With r²SCAN+rVV10, we obtain for a surface Hf atom (bonded to 6 O, and to N of the adsorbate; 3.2 Å below the adsorbate-free surface's top heavy atom) beside intact adsorbed imidazole on HfO2 (amorphous, 6.7 surface OH per nm²) (coverage 0.84 per nm²) (remark: one small patch, and a learned potential made the glass) a shortest bond length Hf-O of 2.02 Å, a longest bond length Hf-O of 2.30 Å and a bond length Hf-N (to the adsorbate) of 2.45 Å.